Computed values

RPBE-D3//r2SCAN+rVV10 gives Ti(OiPr)4 adsorbed on amorphous Al2O3 with 7.2 F per nm² (coverage 0.45 × 10¹⁴ cm⁻², molecular state) (remark: not checked against measurements; one small patch, and a learned potential made the glass; the surface is metastable, as it has a lower form; a bond of the surface opens) an adsorbate binding energy Eb (more negative = stronger binding) of -2.03 eV.